Calculated properties

At the r2SCAN meta-GGA level, intermetallic Ba4Sr3Ca4 [C2/m] shows a Ba 5p electron count per atom (filled states) of 6.0 and a band center ε_5p − E_F of occupied Ba states of -14.54 eV. At the r2SCAN meta-GGA level, VFeRuSi (vanadium iron ruthenium silicide) [F-43m] shows a V 3d electron count per atom (filled states) of 3.9, a band center ε_3d − E_F of occupied V states of -2.86 eV, a Fe 3d electron count per atom (filled states) of 6.9, a band center ε_3d − E_F of occupied Fe states of -2.35 eV, a Ru 4d electron count per atom (filled states) of 7.5 and a band center ε_4d − E_F of occupied Ru states of -3.58 eV. At the r2SCAN meta-GGA level, Mn5GaSe8 (manganese gallium selenide) [F-43m] shows a Mn 3d electron count per atom (filled states) of 5.3, a band center ε_3d − E_F of occupied Mn states of -3.21 eV, a Ga 4s electron count per atom (filled states) of 1.1, a band center ε_4s − E_F of occupied Ga states of -7.76 eV, a Ga 4p electron count per atom (filled states) of 1.7 and a Se 4p electron count per atom (filled states) of 4.8. According to r2SCAN+rVV10, LaAcS3 (lanthanum actinium sulfide) [Pnma] has a La 5d electron count per atom (filled states) of 1.7, a La 4f electron count per atom (filled states) of 0.2, a centroid of the occupied La 4f PDOS (E_VBM = 0) of -1.15 eV, an Ac 6d electron count per atom (filled states) of 1.8, an Ac 5f electron count per atom (filled states) of 0.5 and a centroid of the occupied Ac 5f PDOS (E_VBM = 0) of -2.86 eV. According to r2SCAN meta-GGA, La3RhSi2 (lanthanum rhodium silicide) [Pnma] has a La 5d electron count per atom (filled states) of 2.1, a band center ε_5d − E_F of occupied La states of -2.05 eV, a La 4f electron count per atom (filled states) of 0.2, a band center ε_4f − E_F of occupied La states of -1.52 eV, a Rh 4d electron count per atom (filled states) of 8.3 and a band center ε_4d − E_F of occupied Rh states of -2.66 eV. According to r2SCAN+U, Ca4MnO5 (calcium manganese oxide) [I4/m] has a Mn 3d electron count per atom (filled states) of 5.2, a centroid of the occupied Mn 3d PDOS (E_VBM = 0) of -2.58 eV, an O 2p electron count per atom (filled states) of 5.4 and a centroid of the occupied O 2p PDOS (E_VBM = 0) of -2.24 eV. At the r2SCAN+rVV10 level, TlCaCdBr5 (thallium calcium cadmium bromide) [C2/c] shows a Tl 6s electron count per atom (filled states) of 2.0, a centroid of the occupied Tl 6s PDOS (E_VBM = 0) of -3.11 eV, a Tl 6p electron count per atom (filled states) of 0.8, a Cd 4d electron count per atom (filled states) of 10, a centroid of the occupied Cd 4d PDOS (E_VBM = 0) of -7.19 eV and a Br 4p electron count per atom (filled states) of 5.6. According to r2SCAN meta-GGA, intermetallic Hf2ZrIr2In3 [Amm2] has an In 5s electron count per atom (filled states) of 1.0, a band center ε_5s − E_F of occupied In states of -6.34 eV, an In 5p electron count per atom (filled states) of 2.3 and a band center ε_5p − E_F of occupied In states of -3.27 eV. According to r2SCAN meta-GGA, Sc3IrGaAl2Ge2 [Amm2] has a Sc 3d electron count per atom (filled states) of 1.9, a band center ε_3d − E_F of occupied Sc states of -2.52 eV, an Ir 5d electron count per atom (filled states) of 8.1, a band center ε_5d − E_F of occupied Ir states of -3.51 eV, a Ga 4s electron count per atom (filled states) of 1.1 and a band center ε_4s − E_F of occupied Ga states of -7.66 eV. At the r2SCAN meta-GGA level, Rb2Li2SiO4 [P-1] shows a Rb 4p electron count per atom (filled states) of 5.9, a centroid of the occupied Rb 4p PDOS (E_VBM = 0) of -9.77 eV, a Si 3p electron count per atom (filled states) of 0.9, a centroid of the occupied Si 3p PDOS (E_VBM = 0) of -3.32 eV, an O 2p electron count per atom (filled states) of 5.3 and a centroid of the occupied O 2p PDOS (E_VBM = 0) of -1.78 eV. According to r2SCAN meta-GGA, intermetallic La5Rh2Sn [I4/mcm] has a La 5d electron count per atom (filled states) of 2.1, a band center ε_5d − E_F of occupied La states of -1.82 eV, a La 4f electron count per atom (filled states) of 0.2, a band center ε_4f − E_F of occupied La states of -1.59 eV, a Rh 4d electron count per atom (filled states) of 8.3 and a band center ε_4d − E_F of occupied Rh states of -2.52 eV. At the r2SCAN meta-GGA level, FeGeAsO [Pmc21] shows an As 4s electron count per atom (filled states) of 1.6, a band center ε_4s − E_F of occupied As states of -11.46 eV, an As 4p electron count per atom (filled states) of 3.8, a band center ε_4p − E_F of occupied As states of -3.40 eV, an O 2p electron count per atom (filled states) of 4.9 and a band center ε_2p − E_F of occupied O states of -5.64 eV. According to r2SCAN meta-GGA, ZnSbF7 [Imma] has a F 2p electron count per atom (filled states) of 5.6 and a centroid of the occupied F 2p PDOS (E_VBM = 0) of -2.99 eV. According to r2SCAN meta-GGA, Ti3TcRh2 [P4/mmm] has a Ti 3d electron count per atom (filled states) of 2.8, a band center ε_3d − E_F of occupied Ti states of -2.69 eV, a Tc 4d electron count per atom (filled states) of 6.3, a band center ε_4d − E_F of occupied Tc states of -2.54 eV, a Rh 4d electron count per atom (filled states) of 8.3 and a band center ε_4d − E_F of occupied Rh states of -3.59 eV. According to r2SCAN+U, Ba2InWO6 (barium indium tungsten oxide) [I4/mmm] has a W 5d electron count per atom (filled states) of 3.2, a centroid of the occupied W 5d PDOS (E_VBM = 0) of -5.29 eV, an O 2p electron count per atom (filled states) of 5.0 and a centroid of the occupied O 2p PDOS (E_VBM = 0) of -4.11 eV. At the r2SCAN meta-GGA level, ordered CaMg0.5Zn1.5Au2 [P-4m2] shows an Au 5d electron count per atom (filled states) of 9.8, a band center ε_5d − E_F of occupied Au states of -4.92 eV, a Zn 3d electron count per atom (filled states) of 10 and a band center ε_3d − E_F of occupied Zn states of -7.55 eV. At the r2SCAN meta-GGA level, Sc6PS4 [Cmcm] shows a Sc 3d electron count per atom (filled states) of 2.0, a band center ε_3d − E_F of occupied Sc states of -2.81 eV, a P 3p electron count per atom (filled states) of 4.1, a band center ε_3p − E_F of occupied P states of -3.63 eV, a S 3p electron count per atom (filled states) of 4.7 and a band center ε_3p − E_F of occupied S states of -5.45 eV. According to r2SCAN meta-GGA, intermetallic TiCrPd14 [P4/mmm] has a Ti 3d electron count per atom (filled states) of 2.6, a band center ε_3d − E_F of occupied Ti states of -2.66 eV, a Cr 3d electron count per atom (filled states) of 4.8, a band center ε_3d − E_F of occupied Cr states of -1.82 eV, a Pd 4d electron count per atom (filled states) of 9.3 and a band center ε_4d − E_F of occupied Pd states of -2.69 eV. According to r2SCAN meta-GGA, NpOsPN [P4/nmm] has a Np 6d electron count per atom (filled states) of 1.8, a band center ε_6d − E_F of occupied Np states of -3.81 eV, a Np 5f electron count per atom (filled states) of 3.9, a band center ε_5f − E_F of occupied Np states of -1.17 eV, an Os 5d electron count per atom (filled states) of 7.1 and a band center ε_5d − E_F of occupied Os states of -3.16 eV. According to r2SCAN meta-GGA, intermetallic MgInGa [P-62m] has an In 5s electron count per atom (filled states) of 1.3, a band center ε_5s − E_F of occupied In states of -4.94 eV, an In 5p electron count per atom (filled states) of 2.0, a band center ε_5p − E_F of occupied In states of -3.47 eV, a Ga 4s electron count per atom (filled states) of 1.4 and a band center ε_4s − E_F of occupied Ga states of -6.08 eV. According to r2SCAN meta-GGA, Ni2RhPdSi2 [P4mm] has a Si 3p electron count per atom (filled states) of 2.8 and a band center ε_3p − E_F of occupied Si states of -4.59 eV. According to r2SCAN+rVV10, C6H9N3O2 [P2_12_12_1] has a N 2p electron count per atom (filled states) of 3.8 and a centroid of the occupied N 2p PDOS (E_VBM = 0) of -5.72 eV. At the r2SCAN meta-GGA level, ScInO3 (scandium indium oxide) [Pnma] shows an O 2p electron count per atom (filled states) of 5.0 and a centroid of the occupied O 2p PDOS (E_VBM = 0) of -1.93 eV. According to r2SCAN meta-GGA, SrNi2Ir [R-3m] has a Ni 3d electron count per atom (filled states) of 8.8, a band center ε_3d − E_F of occupied Ni states of -2.03 eV, an Ir 5d electron count per atom (filled states) of 8.2 and a band center ε_5d − E_F of occupied Ir states of -3.03 eV.